Simulation summary

Q: What does LAK on r2SCAN geometries give for a Zn atom (bonded to 4 O at 1.94 to 2.04 Å) in amorphous In-Ga-Zn oxide (In:Ga:Zn = 2:1:3) (defect-free, quenched sample 5) (remark: such values missed their lab check; a learned potential made the glass)?
A: The zinc-67 quadrupolar coupling C_Q is 20.1 MHz.

Q: What does LAK on r2SCAN geometries give for a Zn atom (bonded to 4 O at 1.89 to 2.07 Å) in amorphous In-Ga-Zn oxide (In:Ga:Zn = 1:3:6) (defect-free, quenched sample 7) (remark: such values missed their lab check; a learned potential made the glass)?
A: The zinc-67 quadrupolar coupling C_Q is 15.6 MHz.

Q: What does LAK on r2SCAN geometries give for a Zn atom (bonded to 4 O at 1.90 to 2.03 Å) in amorphous gallium zinc oxide with an atomic Ga:Zn ratio of 1:5 (defect-free, quenched sample 5) (remark: such values missed their lab check; a learned potential made the glass; the sign means little, as η is near 1)?
A: The zinc-67 quadrupolar coupling C_Q is 18.3 MHz.

Task: estimate the HSE06 on r2SCAN geometries result for a Zn atom (bonded to 4 O; 3.96 Å from the defect) at an O vacancy holding one H (charge +1; as H on metal; the missing O was bonded to 1 Ga and 3 Zn; nearest metals Zn at 2.0 Å, Zn at 2.0 Å, Ga at 2.1 Å, Zn at 2.1 Å and Ga at 3.2 Å) in amorphous gallium zinc oxide with an atomic Ga:Zn ratio of 1:1 (remark: such values missed their lab check; a learned potential made the glass).
Answer: zinc-67 quadrupolar coupling C_Q -17.6 MHz